At the DFT (r2SCAN) level, Ag4InF8 in R-3m shows a saturation magnetic polarisation Js of 0.052 T and a spin polarization at EF of -100 %.
At the r2SCAN+rVV10 shifted to the HSE06 gap level, C₄₈H₂₆S₂ in C2, #5 shows a refractive index at 589 nm at 13° to the c axis of 1.92, a real part of the refractive index for E ∥ b at 589 nm of 2.05 and a principal refractive index at 589 nm (25° from a) of 2.88.
At the r2SCAN shifted to the HSE06 gap level, ordered Hg₀.₂₅Zn₀.₇₅S in Pmn2₁, #31 shows a refractive index n (λ → ∞) of 2.39, an electronic dielectric constant of 5.73, an optical constant n at 589 nm of 2.55, a long-wavelength birefringence of 0.030, a birefringence Δn at 589 nm of 0.034 and a lowest photon energy with direct absorption coefficient α_dir ≥ 1 μm⁻¹ of 2.47 eV.
At the r2SCAN+rVV10 level, RaLaCl4 in C2/c shows an unscreened Drude plasma energy of 1.75 eV, a minimum Drude plasma frequency over polarization directions of 0.06 eV, an energy of the lowest-lying plasmon of 1.23 eV, an onset of interband transitions of 1.56 eV, a transparency bandwidth above the plasmon resonance of 0.33 eV and an opaque-surface solar absorptance α_sol of 81 %.
According to DFT (r2SCAN), CaMg₂Pt in Cmcm, #63 has a lightness (L*) of 84, a CIE a* of 0.00, a yellowness (b*) of 6 and a chroma in the CIE L*a*b* colour space of 6.
At the DFT (r2SCAN) level, Ti₃Fe₂In in P4/mmm, #123 shows a site-projected magnetic moment of Fe of 1.97 μB and a site-projected magnetic moment of In of 0.04 μB.
According to r2SCAN+rVV10, Ba₃PBr₂ in Fddd, #70 has a Ba 5p PDOS per atom integrated over occupied states of 5.9, an occupied Ba 5p band centre relative to EF of -14.75 eV, a P 3p PDOS per atom integrated over occupied states of 5.0, an occupied P 3p band centre relative to EF of -2.30 eV, a Br 4p PDOS per atom integrated over occupied states of 5.8 and an occupied Br 4p band centre relative to EF of -6.20 eV.
At the hybrid DFT (HSE06) level, BaAg₂TiSe₃S in P1, #1 shows a theoretical energy gap of 1.34 eV.